Simulation summary

According to r2SCAN+rVV10, P(Ge) in vanadium cobalt germanide VCoGe (F4̄3m) (1 of 8 replaced) has a substitution energy E_sub of -0.59 eV. At the GGA-PBEsol level, Ba(La) (7-fold site) in lanthanum bismuth oxide La₃BiO₇ (Cmcm) (1 of 12 replaced) (remark: doubtful: two programs disagree under PBEsol) shows a substitution energy E_sub of 4.25 eV. At the r²SCAN level, W(Nb) (5-fold site) in tetragonal Nb₄N₃ (1 of 20 replaced) shows a substitution energy E_sub of 1.98 eV. According to r²SCAN, Si(Al) in Ta-W-Al compound TaW₆Al (P4/mmm) (1 of 4 replaced) has a substitution energy E_sub of 0.13 eV. According to PET-OMat-S (machine-learned potential), Se(Cl) in cesium silver indium chloride Cs₂AgInCl₆ (I4/mmm) (1 of 18 replaced) has a substitution energy E_sub of 2.74 eV. According to HSE, Ge(Ga) in lanthanum gallium chloride La₃Ga₄Cl (I4/mcm) (1 of 16 replaced) has a substitution energy E_sub of -0.10 eV. At the r2SCAN+rVV10 level, Ag(Pt) in sudovikovite (PtSe₂) (1 of 9 replaced) (remark: doubtful: it includes the strain energy of another functional's geometry) shows a substitution energy E_sub of 1.61 eV. According to r²SCAN, Mo(Ta) in Ta-Pd compound TaPd (P4/nmm) (1 of 16 replaced) has a substitution energy E_sub of 1.11 eV. At the rev-vdW-DF2 level, Lu substituting for Sc in ScHCl (R-3m) (1 in 8) (remark: doubtful: it includes the strain energy of another functional's geometry) shows a substitution energy E_sub of 0.09 eV. At the GGA-PBEsol level, Cd(Li) in lithium copper arsenide Li₂CuAs (P3̄m1) (1 of 36 replaced) shows a substitution energy E_sub of 1.78 eV. At the SOGGA level, Ge(N) (site 3 of 3) in Y₂C₃N₆ (C2/m) (1 of 18 replaced) (remark: doubtful: it includes the strain energy of another functional's geometry) shows a substitution energy E_sub of 5.77 eV. According to DFT-LDA, Lu(La) in La-Co compound LaCo₂ (P6/mmm) (1 of 8 replaced) has a substitution energy E_sub of -0.35 eV.